r2SCAN+rVV10 run on h-boron nitride (space group P63/mmc), external pressure of 8 GPa finished: volume change = -11.45 %
DFT-r2SCAN run on InAl2PAs2 (space group I-4m2), external pressure of 1 GPa finished: volume change = -1.299 %
DFT-r2SCAN run on Ga4AlN5 (space group I-4m2), external pressure of 8 GPa finished: volume change = -3.648 %
DFT-r2SCAN run on NaPtPS4 (space group I4/mcm), external pressure of 1.5 GPa finished: volume change = -6.345 %
DFT-r2SCAN run on AlB2N3 (space group I-4m2), external pressure of 12 GPa finished: volume change = -3.557 %
DFT-r2SCAN run on InGa5Bi6 (space group P3m1), external pressure of 8 GPa finished: volume change = -13.04 %
DFT-r2SCAN run on TiSi2C3 (space group P3m1), at 5 GPa finished: volume change = -2.329 %
DFT-PBEsol run on Ba2PdAuP2 (space group P-6m2), external pressure of 6 GPa finished: volume change = -7.032 %
DFT-r2SCAN run on InGa6P7 (space group R3m), external pressure of 2 GPa finished: volume change = -2.246 %
DFT-r2SCAN run on PtCoO2 (space group R-3m), at 5 GPa finished: volume change = -1.850 %
DFT-PBEsol run on YScIn2N4 (space group R-3m), external pressure of 5 GPa finished: volume change = -2.538 %
DFT-r2SCAN run on thallium bismuth disulfide (TlBiS2) (space group R-3m), external pressure of 1 GPa finished: volume change = -2.064 %